First-principles data

When TiO₂ in the rutile structure with Ti partially replaced by Sc and P (1 and 1, respectively, in 8 formula units) (lowest-energy ordering found, stress-free Cm structure, ideal rutile setting with a ≤ b, clamped single-domain response at 0 K) is calculated with r2SCAN+rVV10 with PBEsol's Born charges and ε∞ (remark: this method missed its lab check; the cell is polar, so this may be a frozen ferroelectric's response; undoped rutile TiO2 comes out much too soft), the avg. static dielectric constant κ is 94.8, the static dielectric constant ε0 in the a direction is 106, the zero-frequency dielectric constant for E ∥ b is 106 and the static dielectric tensor component εcc is 73.2.